Calculated properties

Crystal; Symmetry; Case; Theory; Remark; Result; observed
CoBaSiO₆; #149; -; MN15-L; not the ground state; maximum spin magnetic moment on a single atom 2.251 μ_B; -
Tl3VSe4; I-43m; -; DFT (r2SCAN); -; "unit-cell edge length a 7.825 Å; volumetric mass density 6.793 g/cm3; mean nearest-neighbor separation 2.624 Å; shortest center-to-vertex distance in the V coordination polyhedron 2.282 Å; longest V–X distance (X = first-shell neighbor) 2.282 Å"; -
MgCd2BeTe4; Pm; -; DFT (PBEsol); -; compression modulus 42 GPa; -
gallium(III) antimonide (GaSb); -; -; LAK; -; calculated Eg (direct) 0.178 eV; band gap = 0.7 eV (sphalerite)
GaCuNa₂F₆; #12; -; r²SCAN+D4; -; CBM effective mass 0.76 mₑ; -
PbSnBa₂O₆; #12; uniaxial strain ε = -1% along [100]; DFT (r2SCAN); -; volume 14.9 Å³ per atom; -
InAu₂BaS₄; #23; -; hybrid DFT (HSE06); -; DOS within ~0.2 eV of EF 0.268 states/eV per atom; -
BaSrCa3O5; Cm; -; DFT (PBEsol); -; "polycrystalline shear modulus in the Voigt-Reuss-Hill approximation 57.98 GPa; Hill Young's modulus EH 144.9 GPa; maximum zone-centre vibrational frequency of the computational cell 460.0 cm-1; ΔE_mix vs. C2/m BaSr₄O₅ and C2/m BaCa₄O₅ 10.68 meV per atom; VRH Poisson's ratio 0.249; polycrystalline P-wave velocity 6.197 km/s"; -